Simulation summary

1. Zr4Nb4BiSb3 (Amm2): r2SCAN meta-GGA transverse speed of sound in a polycrystal 2.170 km/s, elastic Debye temperature 261.5 K
2. SrPdP (Amm2, no. 38): HSE06 hybrid DFT transverse speed of sound in a polycrystal 2.518 km/s, elastic Debye temperature 298.9 K
3. Ta12IrRh3 (Fm-3): PET-OMat-S (machine-learned potential) transverse speed of sound in a polycrystal 2.392 km/s, elastic Debye temperature 308.4 K
4. CaMgO₄ (P2₁/c, no. 14): SevenNet-l3i5 (machine-learned potential) transverse speed of sound in a polycrystal 3.566 km/s, elastic Debye temperature 527.1 K
5. Ca₄Cu₃NiSi₈ (C2/m, no. 12): PET-OMat-S (machine-learned potential) transverse speed of sound in a polycrystal 2.818 km/s, elastic Debye temperature 356.6 K
6. Al₄SeS₃Te₂ (Cm, no. 8): r2SCAN meta-GGA transverse speed of sound in a polycrystal 2.557 km/s, elastic Debye temperature 282.3 K
7. Ir4CuAuZn6 (C2/m): PET-OMAD-S (machine-learned potential) transverse speed of sound in a polycrystal 2.167 km/s, elastic Debye temperature 304.2 K
8. Cd₄Sn₂SeS₇ (Pm, no. 6): PET-MAD-S 1.6 (machine-learned potential) transverse speed of sound in a polycrystal 1.732 km/s, elastic Debye temperature 192.0 K
9. Cu₄ZnCdO₈ (F4̄3m, no. 216): SevenNet-l3i5 (machine-learned potential) transverse speed of sound in a polycrystal 2.051 km/s, elastic Debye temperature 309.6 K
10. CsRbCdNiF₆ (F4̄3m, no. 216): HSE06 hybrid DFT (remark: not the ground state) transverse speed of sound in a polycrystal 2.499 km/s, elastic Debye temperature 329.7 K
11. MgZnW₂N₄ (Imm2, no. 44): PET-OMAD-S (machine-learned potential) transverse speed of sound in a polycrystal 3.706 km/s, elastic Debye temperature 574.4 K
12. Ag₇InSn₂ (C2/m, no. 12): PET-OMat-S (machine-learned potential) transverse speed of sound in a polycrystal 1.272 km/s, elastic Debye temperature 158.5 K
13. Ba₃RaTe₄ (Pm3̄m, no. 221): r2SCAN meta-GGA transverse speed of sound in a polycrystal 1.817 km/s, elastic Debye temperature 168.9 K
14. YSc₂GaO (Cmcm, no. 63): r2SCAN meta-GGA transverse speed of sound in a polycrystal 3.590 km/s, elastic Debye temperature 450.7 K
15. LaFeCoAsN (Cmc2₁, no. 36): MACE-MPA-0 (machine-learned potential) transverse speed of sound in a polycrystal 2.691 km/s, elastic Debye temperature 368.5 K
16. Nb₃MoIr₆Co₆ (Imm2, no. 44): PET-OMat-S (machine-learned potential) transverse speed of sound in a polycrystal 3.055 km/s, elastic Debye temperature 423.0 K
17. HfZrTi₂Ni₄Si₄ (Cm, no. 8): SevenNet-l3i5 (machine-learned potential) (remark: doubtful: it relaxed to a cell whose proportions differ from the given one's by over 8%) transverse speed of sound in a polycrystal 2.487 km/s, elastic Debye temperature 342.6 K
18. K₄Li₂AlGaP₄ (I222, no. 23): PET-OMAD-S (machine-learned potential) transverse speed of sound in a polycrystal 2.919 km/s, elastic Debye temperature 340.1 K
19. Y₂Sc₆Sb₃As₅ (Imm2, no. 44): SevenNet-l3i5 (machine-learned potential) transverse speed of sound in a polycrystal 2.527 km/s, elastic Debye temperature 292.5 K
20. Cu₂LaSbO₂SSe (Imm2, no. 44): SevenNet-l3i5+D3(BJ) (machine-learned potential) transverse speed of sound in a polycrystal 2.283 km/s, elastic Debye temperature 300.6 K
21. Ni₅Co₅Cu (Cm, no. 8): MACE-MPA-0 (machine-learned potential) transverse speed of sound in a polycrystal 3.413 km/s, elastic Debye temperature 508.8 K
22. LaYSc₂Zn₂In₂ (P4̄m2, no. 115): HISS transverse speed of sound in a polycrystal 2.397 km/s, elastic Debye temperature 275.0 K
23. Cd₈O₂SeS₅ (Pm, no. 6): SevenNet-l3i5+D3(BJ) (machine-learned potential) transverse speed of sound in a polycrystal 1.625 km/s, elastic Debye temperature 192.2 K
24. Ba₃SrN₂FBr (Pm, no. 6): SevenNet-0+D3(BJ) (machine-learned potential) transverse speed of sound in a polycrystal 1.919 km/s, elastic Debye temperature 218.9 K
25. Zr₄Mo₄SiGe₃ (Pm, no. 6): MACE-MPA-0 (machine-learned potential) transverse speed of sound in a polycrystal 3.456 km/s, elastic Debye temperature 441.7 K
26. BaHBrCl (Pm, no. 6): PET-MAD-S 1.6 (machine-learned potential) transverse speed of sound in a polycrystal 1.417 km/s, elastic Debye temperature 158.6 K
27. Fe₆GaGe (Fm3̄m, no. 225): PET-OMat-S (machine-learned potential) transverse speed of sound in a polycrystal 2.797 km/s, elastic Debye temperature 405.1 K
28. MgTl₂SiTe₃Se (Cm, no. 8): PET-OMat-S (machine-learned potential) transverse speed of sound in a polycrystal 1.237 km/s, elastic Debye temperature 128.8 K
29. NiAu₂Ag₃Pd₆In₃ (Cm, no. 8): MACE-MPA-0 (machine-learned potential) transverse speed of sound in a polycrystal 1.442 km/s, elastic Debye temperature 187.2 K
30. Be2Ge2PSbAs2 (C2): MACE-MPA-0+D3(BJ) (machine-learned potential) transverse speed of sound in a polycrystal 2.797 km/s, elastic Debye temperature 342.5 K
31. Mn₉Si₂Ge (P3̄m1, no. 164): PET-OMat-S (machine-learned potential) transverse speed of sound in a polycrystal 3.074 km/s, elastic Debye temperature 446.2 K
32. Be₂In₄SiGeN₈ (Amm2, no. 38): SevenNet-0 (machine-learned potential) transverse speed of sound in a polycrystal 3.442 km/s, elastic Debye temperature 495.9 K